Calculations on Ti$_{2}$AlC [R-3m, No. 166] with DFT (r2SCAN) yield an average interband ε₂ between 800 and 2500 nm of 26. With DFT (r2SCAN), we obtain for Hf$_{4}$ZnGaC$_{2}$ [P-6m2, No. 187] a V$_{zz}$(Zn) of -13.0 ×10²¹ V/m², an electric field gradient asymmetry η at the zinc nucleus of 0.00, a magnitude of the Zn quadrupole coupling constant of 38.3 MHz, a highest Zn NQR frequency of 11.5 MHz, a V$_{zz}$(Ga) of -16.7 ×10²¹ V/m² and an electric field gradient asymmetry η at the gallium nucleus of 0.00.